Calculated properties

At the PBEsol on HSE06 geometries level, an As dangling bond (backed by two Ga) with added Cl (charge 0; 0.5 Å into the GaAs from the interface; nearest its centre are As at 1.5 Å, Cl at 1.5 Å and Ga at 2.4 Å) in a stack of Al₂O₃ on GaAs(001) with As termination (remark: atoms' shifts narrowly missed their lab check; one small model of the interface; the passivant doesn't stay bonded at the defect; the defect has rebonded away from its first site) shows an initial-state As 3d binding-energy shift caused by the defect (one atom 1.5 Å from the defect's centre) of 0.21 eV, an initial-state Ga 2p binding-energy shift caused by the defect (one atom 2.4 Å from the defect's centre) of -0.02 eV, an initial-state O 1s binding-energy shift caused by the defect (one atom 2.8 Å from the defect's centre) of -0.40 eV, an initial-state Ga 2p binding-energy shift caused by the defect (one atom 3.0 Å from the defect's centre) of 0.03 eV, an initial-state Al 2p binding-energy shift caused by the defect (one atom 3.0 Å from the defect's centre) of -0.26 eV and an initial-state Al 2p binding-energy shift caused by the defect (one atom 3.2 Å from the defect's centre) of -0.11 eV.